DFT results

Within revPBE, Li<sub>9</sub>Bi<sub>2</sub>Sb (Immm, no. 71) (remark: doubtful: it includes the strain energy of another functional's geometry) is found to have an energy of mixing from Li3Sb and Li3Bi in the Fm-3m structure of 1.415 meV/atom.